formula  system  theory  remark  integrated IR absorption intensity per cell, polarised along the surface normal [km/mol]
bare buckled-dimer Si(100)-p(2×2) surface  band of the Si-Si stretch of Si bonded to three C and Si (mixed with the motion of the slab's own bonds; one mode per cell) at the reacting site after the step SiMe3Cl → SiMe3* + Cl*, slab model with a cell area of 1.2 nm²  rev-vdW-DF2  not checked against measurements; the product may have lower forms  0.5
α-cristobalite SiO<sub>2</sub>(101) surface with 4.9 single silanol groups per nm²  band of the antisymmetric C-H stretch of CH3 bonded to N (the 2nd highest in wavenumber of 3 such; 4 modes per cell) at the reacting site after the step O-H* + Hf(NEtMe)4 → O-Hf(NEtMe)3* + HNEtMe, slab model with a cell area of 1.6 nm²  rev-vdW-DF2  not checked against measurements; the product may have lower forms  7.2